First-principles data

DFT-r2SCAN run on Chevrel-phase LaMo₆Se₈ finished: bulk modulus B = 74 GPa
DFT-r2SCAN run on KAuCd2 (R3m) finished: shear modulus of elasticity = 11 GPa, Young's modulus of elasticity = 28 GPa
DFT-r2SCAN run on SrMg5Au2 (Immm) finished: net spin moment = 0.00 Bohr magnetons per atom
DFT-r2SCAN run on tetragonal LiGeBO₄ (I4̄) finished: theoretical density = 3.67 g/cm^3, decomposition energy (negative if stable) = -16 meV/atom, cohesive energy per atom = 5.55 eV atom⁻¹
r2SCAN+rVV10 run on Nb3Se4S2 (C2/m) finished: exfoliation energy = 24.94 meV Å⁻²
r2SCAN+rVV10 run on pyrite-type GeN₂ finished: net spin moment = 0.00 Bohr magnetons per atom
r2SCAN+D4 run on rhombohedral Ag₂HfBr₆ (R3̄) finished: shear modulus of elasticity = 7 GPa, Young's modulus of elasticity = 19 GPa
DFT-r2SCAN run on tetragonal Rh₅HgGa₄ (P4/mmm), (001) facet finished: surface energy = 1.24 J/m^2